Relaxed structures from a DFT study of a free-standing (100) film of 6 cation layers cut from antipolar orthorhombic (Pbca) ZrO2; indexed on a 10.1 × 5.3 × 5.1 Å cell, at -1.5% biaxial strain, bare

They can include metastable forms, forms that only their symmetry keeps from distorting, and reference structures, such as a clean host or a free molecule. Many lattices were held, and may come from another functional. Learned potentials proposed many of the starting structures, and made any amorphous part.

A film (24 O and 12 Zr atoms), relaxed in r2SCAN+rVV10:
36
Lattice="5.009 0 0 0 5.1838 0 0 0 29" pbc="T T F"
O 2.54 1.36 6.982
O 0.036 3.952 6.982
Zr 1.293 0.067 7.918
Zr 3.797 2.659 7.918
O 0.03 1.351 8.845
O 2.535 3.942 8.845
O 2.525 1.332 9.598
O 0.021 3.924 9.598
Zr 3.756 0.014 10.564
Zr 1.252 2.606 10.564
O 0.006 1.309 11.554
O 2.511 3.901 11.555
O 2.51 1.305 12.192
O 0.005 3.897 12.192
Zr 1.259 0.007 13.19
Zr 3.764 2.599 13.19
O 0.004 1.3 14.194
O 2.509 3.892 14.195
O 2.508 1.298 14.805
O 0.004 3.89 14.805
Zr 3.758 0 15.809
Zr 1.254 2.592 15.809
O 0.003 1.295 16.807
O 2.507 3.887 16.807
O 2.506 1.292 17.445
O 0.001 3.884 17.445
Zr 3.763 2.59 18.435
Zr 1.258 5.182 18.435
O 4.991 1.269 19.4
O 2.486 3.861 19.4
O 2.469 1.242 20.155
O 4.973 3.834 20.155
Zr 1.191 2.512 21.083
Zr 3.696 5.104 21.083
O 4.958 1.222 22.018
O 2.454 3.813 22.018
